formula & space group & system & method & result \\
\hline
Cu3TaSeS3 & No. 160 & - & HSE06 & calculated Eg 2.8 eV \\
Sr2Cl2BrI(11-20) surface & No. 160 & 4.8 Å slab & revPBE+D3 & E_vac − E_CBM 1.2 eV \\